Calculated properties

## t-HfO$_2$:Co (P42/nmc) with 3.12% Co on the cation sublattice and 1.56% charge-compensating V_O on the O sublattice, fully relaxed Hf$_{31}$CoO$_{63}$ supercell, one special quasi-random structure
r2SCAN+rVV10 results
remark: the cell is held, and may deform if free
mean Z* of Co: 2.29 e
mean Z* of Hf: 5.23 e
mean Z* of O: -2.61 e

## polar o-Hf$_{0.5}$Zr$_{0.5}$O$_2$ with 9.38% of the cations replaced by Co and 4.69% of the O sites left vacant as compensation, fully relaxed Zr$_{15}$Hf$_{14}$Co$_3$O$_{61}$ supercell, one special quasi-random structure
r2SCAN+rVV10 results
mean Z* of Co: 2.31 e
mean Z* of Hf: 5.17 e
mean Z* of Zr: 5.31 e
mean Z* of O: -2.60 e